Computed values

- Mg2CoRhGa3 [P2/m, monoclinic], SL with (m, n) = (2, 2): r2SCAN meta-GGA formation energy -0.36 eV/atom
- Fe6AlCd [P-4m2, tetragonal], SL with (m, n) = (2, 2): DFT (PBEsol) formation energy 0.13 eV/atom
- Cu3Ni3C2 [R-3, rhombohedral], SL with (m, n) = (2, 2): DFT (PBEsol) formation energy 0.29 eV/atom
- Ta2AsP [Pmm2], 4 + 4 superlattice: DFT-LDA (remark: doubtful: it includes the strain energy of another functional's geometry) formation energy -0.78 eV/atom
- Hf3Pt2Ni [P2_1/m, monoclinic]: DFT-LDA (remark: doubtful: it includes the strain energy of another functional's geometry) formation energy -0.91 eV/atom
- RhLiZnGa [P-1, triclinic], SL with (m, n) = (2, 2): DFT (PBEsol) formation energy -0.42 eV/atom
- LaAu4In [F-43m, cubic]: r2SCAN meta-GGA formation energy -0.52 eV/atom
- HfTiWAl2Ga [Cm, monoclinic], SL with (m, n) = (1, 1): rMS-RPBEl formation energy -0.31 eV/atom
- HfZrSn2S8 [P2/m, monoclinic], SL with (m, n) = (1, 1): rev-vdW-DF2 formation energy -1.05 eV/atom
- OsRuN4 [P2/m], 1 + 1 superlattice: PBEsol+SOC (remark: doubtful: it includes the strain energy of another functional's geometry) formation energy 0.22 eV/atom
- Au2InSn [P-6m2, hexagonal], SL with (m, n) = (1, 1): r2SCAN meta-GGA formation energy -0.22 eV/atom
- Ir3Ni2 [R-3m]: PET-OMat-S (machine-learned potential) formation energy 0.03 eV/atom